ordered Mg3Ga0.5Al0.5 in Amm2 was studied in r²SCAN, where its size of the Al NMR quadrupolar coupling CQ equals 3.19 MHz and its highest nuclear quadrupole resonance frequency of aluminum equals 0.881 MHz. Within r²SCAN, Ba4C2CuNaO10 in I-42m is found to have a size of the Ba NMR quadrupolar coupling CQ of 23.0 MHz, a highest nuclear quadrupole resonance frequency of barium of 12.4 MHz, a principal EFG component Vzz at the Cu site of -8.76 ×10²¹ V/m², an EFG asymmetry (Cu) of 0.00, a size of the Cu NMR quadrupolar coupling CQ of 46.6 MHz and a highest nuclear quadrupole resonance frequency of copper of 23.3 MHz. Within r²SCAN+rVV10, BiCs2Rb in P63/mmc is found to have a size of the Rb NMR quadrupolar coupling CQ of 26.0 MHz, a highest nuclear quadrupole resonance frequency of rubidium of 13.0 MHz, a principal EFG component Vzz at the Bi site of 2.46 ×10²¹ V/m², an EFG asymmetry (Bi) of 0.00, a size of the Bi NMR quadrupolar coupling CQ of 25.1 MHz and a highest nuclear quadrupole resonance frequency of bismuth of 4.18 MHz. Within r²SCAN, LaSc2Zn3 in P4/mmm is found to have a size of the Sc NMR quadrupolar coupling CQ of 3.84 MHz and a highest nuclear quadrupole resonance frequency of scandium of 0.822 MHz. As2Ge2Zr5 in Cmce was studied in r²SCAN, where its size of the As NMR quadrupolar coupling CQ equals 30.4 MHz and its highest nuclear quadrupole resonance frequency of arsenic equals 17.0 MHz. Within r²SCAN, CPdV2 in P63/mmc is found to have a size of the Pd NMR quadrupolar coupling CQ of 47.5 MHz, a highest nuclear quadrupole resonance frequency of palladium of 14.3 MHz, a principal EFG component Vzz at the C site of 0.06 ×10²¹ V/m² and an EFG asymmetry (C) of 0.00. Within r²SCAN, CuGa2Ti6 in P-62m is found to have a size of the Ga NMR quadrupolar coupling CQ of 43.4 MHz and a highest nuclear quadrupole resonance frequency of gallium of 21.7 MHz. Cu3La2PdZn4 in P-4m2 was studied in r²SCAN, where its size of the Pd NMR quadrupolar coupling CQ equals 135 MHz and its highest nuclear quadrupole resonance frequency of palladium equals 40.4 MHz. Ca2O6SrTe in R-3 was studied in r²SCAN, where its size of the Ca NMR quadrupolar coupling CQ equals 3.40 MHz, its highest nuclear quadrupole resonance frequency of calcium equals 0.729 MHz, its principal EFG component Vzz at the Te site equals -1.89 ×10²¹ V/m², its EFG asymmetry (Te) equals 0.00, its principal EFG component Vzz at the O site equals 10.3 ×10²¹ V/m² and its EFG asymmetry (O) equals 0.18. Within r²SCAN+rVV10, Cl6HfKTl in P-31c is found to have a size of the Cl NMR quadrupolar coupling CQ of 13.5 MHz and a highest nuclear quadrupole resonance frequency of chlorine of 6.87 MHz. AlNScTi2 in P4/mmm was studied in r²SCAN, where its size of the Ti NMR quadrupolar coupling CQ equals 58.1 MHz, its highest nuclear quadrupole resonance frequency of titanium equals 12.3 MHz, its principal EFG component Vzz at the Al site equals 0.32 ×10²¹ V/m², its EFG asymmetry (Al) equals 0.00, its size of the Al NMR quadrupolar coupling CQ equals 1.13 MHz and its highest nuclear quadrupole resonance frequency of aluminum equals 0.340 MHz. Al2ILa2 in P63/mmc was studied in r²SCAN+rVV10, where its size of the Al NMR quadrupolar coupling CQ equals 0.493 MHz, its highest nuclear quadrupole resonance frequency of aluminum equals 0.148 MHz, its principal EFG component Vzz at the I site equals 1.01 ×10²¹ V/m², its EFG asymmetry (I) equals 0.00, its size of the I NMR quadrupolar coupling CQ equals 16.7 MHz and its highest nuclear quadrupole resonance frequency of iodine equals 5.02 MHz. BRbSe3 in P21/c was studied in r²SCAN+rVV10, where its size of the B NMR quadrupolar coupling CQ equals 0.316 MHz and its highest nuclear quadrupole resonance frequency of boron equals 0.159 MHz. GaLa2Pd3Si4 in P-4m2 was studied in r²SCAN, where its size of the Ga NMR quadrupolar coupling CQ equals 23.2 MHz and its highest nuclear quadrupole resonance frequency of gallium equals 11.6 MHz. Within r²SCAN, Nb2RhZr2 in I4/mmm is found to have a size of the Nb NMR quadrupolar coupling CQ of 53.5 MHz, a highest nuclear quadrupole resonance frequency of niobium of 8.92 MHz, a principal EFG component Vzz at the Rh site of -5.56 ×10²¹ V/m² and an EFG asymmetry (Rh) of 0.00. CaScSn in P4/nmm was studied in r²SCAN, where its size of the Sc NMR quadrupolar coupling CQ equals 4.19 MHz, its highest nuclear quadrupole resonance frequency of scandium equals 0.898 MHz, its principal EFG component Vzz at the Sn site equals 2.06 ×10²¹ V/m² and its EFG asymmetry (Sn) equals 0.00.